First-principles data

According to PBEsol, a single Co adatom on Mo(110) with Cr in a quarter of its top layer (remark: the program warned about an electronic state; functionals disagree on its spin; the added element's arrangement is assumed) has a distance to the nearest Cr atom (at its lowest site) of 2.12 Å, a height above the clean surface's outermost atom (at its lowest site) of 1.49 Å, a Bader charge (at its lowest site) of -0.40 e and a magnitude of its Hirshfeld spin moment (at its lowest site) of 0.67 μB.